Relaxed structures from a DFT study of As on N's site next to Be on Ga's site in GaN (P63mc)

They can include metastable forms, forms that only their symmetry keeps from distorting, and reference structures, such as a clean host or a free molecule. Many lattices were held, and may come from another functional. Learned potentials proposed many of the starting structures, and made any amorphous part.

A supercell with the defect (1 As, 1 Be, 77 Ga and 77 N atoms, net moment 1 μB), relaxed in HSE06:
156
Lattice="11.1438 -2.7574 5.1846 -1.592 -8.2721 10.3692 6.3679 -5.5148 -10.3692" pbc="T T T"
N 7.955 -6.437 -8.408
Ga 6.392 -7.38 -7.741
N 4.778 -4.596 -5.865
N 6.371 -7.365 -5.799
N 9.533 -7.358 -5.828
N 12.693 -7.342 -5.822
Ga 6.369 -9.2 -5.167
Ga 4.774 -6.429 -5.197
Ga 7.952 -6.434 -5.184
Ga 11.099 -6.43 -5.184
N 6.366 -9.199 -3.214
N 9.554 -9.19 -3.23
N 12.741 -9.191 -3.22
N 15.924 -9.249 -3.153
N 4.774 -6.434 -3.236
N 7.956 -6.438 -3.233
N 11.136 -6.438 -3.231
N 3.186 -3.672 -3.236
N 6.358 -3.682 -3.248
Ga 15.946 -7.341 -2.664
Ga 7.965 -10.111 -2.588
Ga 11.142 -10.11 -2.591
Ga 14.311 -10.129 -2.553
Ga 6.363 -7.357 -2.597
Ga 9.545 -7.353 -2.589
Ga 12.715 -7.362 -2.554
Ga 4.771 -4.598 -2.594
Ga 7.947 -4.6 -2.611
Ga 4.792 -10.151 -2.547
N 7.946 -4.604 -0.662
N 11.16 -4.603 -0.654
N 6.319 -12.785 -0.582
N 4.826 -10.204 -0.581
N 7.978 -10.101 -0.635
N 11.146 -10.108 -0.637
N 14.32 -10.123 -0.61
N 3.208 -7.393 -0.634
N 6.369 -7.352 -0.641
N 12.731 -7.363 -0.613
N 9.554 -7.347 -0.637
N 4.775 -4.595 -0.638
N 3.165 -1.82 -0.634
Ga 9.552 -3.707 -0.065
Ga 14.335 -11.963 0.017
Ga 7.977 -11.939 0.003
Ga 11.146 -11.945 -0.001
Ga 3.219 -9.248 0.009
Ga 6.385 -9.184 0.002
Ga 9.561 -9.185 0.003
Ga 12.735 -9.2 0.019
Ga 4.776 -6.437 -0.001
Ga 7.959 -6.434 -0.003
Ga 11.146 -6.434 0.008
Ga 14.335 -6.435 -0.012
Ga 3.184 -3.667 -0.002
Ga 6.366 -3.677 -0.006
Ga 1.566 -0.872 0.006
Be 5.18 -11.721 0.176
N 4.823 -11.924 1.862
N 1.603 -6.441 1.946
N 9.555 -3.717 1.878
N 9.551 -14.706 1.952
N 14.345 -11.975 1.977
N 7.971 -11.946 1.958
N 11.145 -11.946 1.952
N 3.182 -9.197 1.964
N 6.376 -9.185 1.956
N 9.555 -9.189 1.955
N 12.744 -9.205 1.967
N 4.78 -6.431 1.955
N 7.962 -6.434 1.952
N 11.15 -6.44 1.958
N 3.188 -3.678 1.955
N 6.376 -3.672 1.955
Ga 6.365 -12.866 2.576
Ga 9.555 -12.868 2.591
Ga 12.734 -12.872 2.593
Ga 4.778 -10.119 2.577
Ga 7.963 -10.109 2.592
Ga 11.144 -10.109 2.593
Ga 14.339 -10.13 2.598
Ga 3.191 -7.357 2.591
Ga 6.369 -7.352 2.588
Ga 9.554 -7.353 2.592
Ga 12.746 -7.362 2.587
Ga 1.603 -4.609 2.597
Ga 4.782 -4.592 2.592
Ga 7.969 -4.593 2.583
Ga 11.142 -4.601 2.596
Ga 3.182 -1.838 2.585
Ga 6.373 -1.832 2.583
N 6.36 -12.871 4.537
N 9.541 -12.863 4.548
N 12.689 -12.791 4.547
N 4.767 -10.117 4.537
N 7.954 -10.11 4.546
N 11.134 -10.081 4.544
N 3.186 -7.35 4.547
N 6.353 -7.367 4.542
N 9.551 -7.355 4.547
N 12.77 -7.391 4.539
N 11.19 -4.684 4.549
N 4.785 -4.589 4.548
N 7.947 -4.634 4.544
As 14.47 -15.544 4.566
N 1.585 -10.097 4.574
N 1.594 -4.602 4.553
Ga 4.765 -11.955 5.167
Ga 7.946 -11.949 5.176
Ga 11.111 -11.898 5.183
Ga 3.185 -9.187 5.186
Ga 6.355 -9.203 5.176
Ga 9.542 -9.186 5.182
Ga 12.763 -9.221 5.178
Ga 7.941 -6.47 5.181
Ga 11.186 -6.499 5.184
Ga 1.594 -6.439 5.194
Ga 4.773 -6.43 5.181
Ga 3.185 -3.679 5.185
Ga 6.378 -3.67 5.195
Ga 12.536 -14.554 5.297
Ga 9.587 -3.932 5.297
N 7.955 -11.953 7.133
N 11.137 -11.942 7.133
N 3.177 -9.188 7.138
N 6.359 -9.195 7.133
N 9.549 -9.19 7.136
N 11.159 -6.451 7.138
N 4.772 -6.431 7.135
N 7.954 -6.438 7.13
N 12.692 -14.678 7.216
N 1.588 -6.436 7.15
Ga 9.554 -12.87 7.765
Ga 12.727 -12.838 7.816
Ga 1.582 -10.103 7.78
Ga 4.762 -10.119 7.758
Ga 7.955 -10.113 7.76
Ga 11.152 -10.108 7.76
Ga 3.181 -7.353 7.776
Ga 6.362 -7.352 7.764
Ga -0.022 -7.325 7.82
Ga 9.553 -7.345 7.76
N 4.757 -10.119 9.708
N 7.959 -10.111 9.719
N 11.164 -10.117 9.703
N 3.189 -7.353 9.73
N 6.369 -7.339 9.714
N 9.556 -7.333 9.703
Ga 6.338 -9.179 10.304
Ga 9.587 -9.171 10.289
Ga 11.137 -11.935 10.387
Ga 3.174 -9.191 10.365
N 6.336 -9.173 12.247
N 9.606 -9.164 12.209
N 11.132 -11.928 12.347
Ga 7.986 -10.097 12.638
